Simulation summary

formula; system; functional; remark; result
reaction SiCl* → Cl* + Si* on Si/Ti-terminated Ti5Si3(0001); -; rev-vdW-DF2; "this method missed its lab check; the program warned about an electronic state; the barrier may be too low, as DFT didn't follow the whole path"; activation barrier from the adsorbed reactant 0.06 eV
on Rh(111), the step Rh(CH3NC(CH3)NCH2)(a) → Rh(a) + CH3NC(CH3)NCH2(a); -; r2SCAN+rVV10//rev-vdW-DF2; "the same calculation in rev-vdW-DF2 missed its lab check; the slab's lower magnetic state isn't used"; activation barrier from the adsorbed reactant 0.35 eV
the reaction SiF2I* → SiF2* + I* on Si-terminated tetragonal MoSi2(112); -; optB88-vdW//rev-vdW-DF2; "the same calculation in rev-vdW-DF2 missed its lab check; further bonds break past the saddle"; activation barrier from the adsorbed reactant 0.68 eV
CH3NH(a) → CH3N(a) + H(a) on CoAl(110)-Al/Co; -; r2SCAN+rVV10//rev-vdW-DF2; "the same calculation in rev-vdW-DF2 missed its lab check; the slab's lower magnetic state isn't used"; activation barrier from the adsorbed reactant 0.45 eV
hydrogen transfer from adsorbed SiH3N(C(CH3)(NCH3))(CH3) to the Ru(10-15) surface leaving adsorbed SiH2N(C(CH3)(NCH3))(CH3); -; r2SCAN+rVV10//rev-vdW-DF2; "the same calculation in rev-vdW-DF2 missed its lab check; it probably has a faster way to split"; "activation barrier from the adsorbed reactant 0.04 eV; energy of the transition state relative to the gas-phase reactant -5.23 eV"
the reaction CH3CH* → CH3* + CH* on Mo/N-terminated β-Mo2N(001); -; r2SCAN+rVV10//rev-vdW-DF2; the same calculation in rev-vdW-DF2 missed its lab check; activation barrier from the adsorbed reactant 0.66 eV
W(110)-mediated dissociation AlH(N(CH3)2)_ad → Al(N(CH3)2)_ad + H_ad; -; optB88-vdW//rev-vdW-DF2; the same calculation in rev-vdW-DF2 missed its lab check; activation barrier from the adsorbed reactant 0.12 eV
H-transfer step from adsorbed CH3CH2C(O)CHCHCHCH to the Ni(111) surface, CH3CH2C(O)CHCHCHCH* → CH3CHC(O)CHCHCHCH* + H*; -; rev-vdW-DF2; this method missed its lab check; activation barrier from the adsorbed reactant 0.39 eV
dissociation step *Ir(CH2CHCH2)3 → *Ir(CH2CHCH2)2 + *CH2CHCH2 on the (110) facet of IrAl terminated by both Al and Ir; -; r2SCAN+rVV10//rev-vdW-DF2; "the same calculation in rev-vdW-DF2 missed its lab check; only an estimate, as no saddle converged"; "activation barrier from the adsorbed reactant 0.76 eV; energy of the transition state relative to the gas-phase reactant -0.22 eV"
elementary step SiH2Cl* → SiHCl* + H* over the silicon-terminated (021) facet of C49-phase TiSi2 (axis convention a < c < b); -; optB88-vdW//rev-vdW-DF2; "the same calculation in rev-vdW-DF2 missed its lab check; the barrier may be too low, as DFT didn't follow the whole path"; activation barrier from the adsorbed reactant 0.55 eV
*IrF6 → *IrF5 + *F on CH3*-precovered Ir(111), 5.8 CH3* nm⁻²; surface cell area 1.03 nm²; r2SCAN+rVV10//rev-vdW-DF2; "the same calculation in rev-vdW-DF2 missed its lab check on clean surfaces' barriers; the saddle has no imaginary mode on a rigid slab"; "activation barrier from the adsorbed reactant 0.28 eV; energy of the transition state relative to the gas-phase reactant -3.04 eV; energy of the transition state less that on the clean surface, both relative to the gas -0.28 eV"
CH3C(CH2)N_ads → CH3C(CH)N_ads + H_ads on silicon-terminated Mo3Si(110); -; rev-vdW-DF2; this method missed its lab check; activation barrier from the adsorbed reactant 0.89 eV
RuCl₃(a) → RuCl₂(a) + Cl(a) on the (110) face of CsCl-prototype RuSi terminated by both Ru and Si; -; rev-vdW-DF2; "this method missed its lab check; the saddle has no imaginary mode on a rigid slab"; activation barrier from the adsorbed reactant 0.35 eV
reaction cyclo[C(CH2CH3)(Si)CHCHCHCH]* → (EtCp)* + Si* on Ni/Si-terminated NiSi(010) (axes b < a < c); -; r2SCAN+rVV10//rev-vdW-DF2; the same calculation in rev-vdW-DF2 missed its lab check; activation barrier from the adsorbed reactant 0.66 eV
the reaction SiI2OC(CH3)(CHC(CH3)(O))* → SiIOC(CH3)(CHC(CH3)(O))* + I* on Co/Si-terminated CoSi(100); -; RPBE//rev-vdW-DF2; "an adsorbate has partly split; only an estimate, as no saddle converged"; activation barrier from the adsorbed reactant 0.03 eV
reaction CoCp(CO)* → Co(Cp)* + CO* on Co(0001); -; optB88-vdW//rev-vdW-DF2; "the same calculation in rev-vdW-DF2 missed its lab check; the saddle has no imaginary mode on a rigid slab; the barrier may be far too high, as the path may not begin at the reactant's lowest pose; an earlier saddle may be higher"; activation barrier from the adsorbed reactant 0.88 eV
surface reaction CHCC_ads → CH_ads + C2_ads over Mo(321); -; optB88-vdW//rev-vdW-DF2; the same calculation in rev-vdW-DF2 missed its lab check; activation barrier from the adsorbed reactant 0.90 eV
Ta(CH3)3(ads) → Ta(CH3)2(ads) + CH3(ads) on TaSi2(10-12) with Si termination; -; RPBE//rev-vdW-DF2; the surface itself rearranges; activation barrier from the adsorbed reactant 0.37 eV
surface reaction CH2NH* → CH2* + NH* on the N termination of ε-phase TaN(10-11); -; optB88-vdW//rev-vdW-DF2; the same calculation in rev-vdW-DF2 missed its lab check; "activation barrier from the adsorbed reactant 1.33 eV; energy of the transition state relative to the gas-phase reactant -1.99 eV"
dissociation step *AlH(CH3) → *AlH + *CH3 on the (110) facet of NiAl terminated by both Al and Ni; -; rev-vdW-DF2; this method missed its lab check; activation barrier from the adsorbed reactant 1.00 eV
the reaction cyclo[C(CH2CH3)CH2CH2CHCH]* → EtCpH* + H* on Co/Si-terminated CoSi2(110); EtCpH: 1-ethylcyclopentadiene; rev-vdW-DF2; this method missed its lab check; activation barrier from the adsorbed reactant 0.66 eV
dissociation of adsorbed TiNBr into adsorbed TiN and Br on N/Ti-terminated TiN(100); -; rev-vdW-DF2; this method missed its lab check; activation barrier from the adsorbed reactant 1.04 eV
reaction Pt(MeCp)(CH3)3* → Pt(cyclo[C(CH2)CHCHCHCH])(CH3)3* + H* on Si-terminated PtSi(011) (axes b < a < c); -; optB88-vdW//rev-vdW-DF2; the same calculation in rev-vdW-DF2 missed its lab check; "activation barrier from the adsorbed reactant 0.86 eV; energy of the transition state relative to the gas-phase reactant -0.26 eV"
dissociation of adsorbed SiF2I into adsorbed SiFI and an adsorbed F atom on Ni-terminated δ-Ni2Si(100) (axes b < a < c); -; rev-vdW-DF2; "this method missed its lab check; a bond is so stretched that an adsorbate may be little more than its pieces"; activation barrier from the adsorbed reactant 1.23 eV
the reaction Ru(CH3)F4* → RuF4* + CH3* on Al-terminated RuAl(100); -; rev-vdW-DF2; "this method missed its lab check; further bonds break past the saddle"; activation barrier from the adsorbed reactant 2.38 eV
the reaction CH3CCH3* → CH3CCH2* + H* on Si-terminated NiSi2(111); -; RPBE//rev-vdW-DF2; -; activation barrier from the adsorbed reactant 0.36 eV
reaction (MeCp)* → cyclo[C(CH2)CHCHCHCH]* + H* on Sc/Si-terminated ScSi(010) (axes c < a < b); -; r2SCAN+rVV10//rev-vdW-DF2; the same calculation in rev-vdW-DF2 missed its lab check; activation barrier from the adsorbed reactant 1.04 eV
CH3CH2CH2CH(a) → CH3CH2CH2C(a) + H(a) on Al3Sc(111)-Al/Sc; -; RPBE//rev-vdW-DF2; -; activation barrier from the adsorbed reactant 1.29 eV
the reaction WO2Cl2* → WOCl2* + O* on Si-terminated tetragonal WSi2(112); -; r2SCAN+rVV10//rev-vdW-DF2; "the same calculation in rev-vdW-DF2 missed its lab check; an earlier saddle may be higher; it probably has a faster way to split"; "activation barrier from the adsorbed reactant 1.17 eV; energy of the transition state relative to the gas-phase reactant -2.16 eV"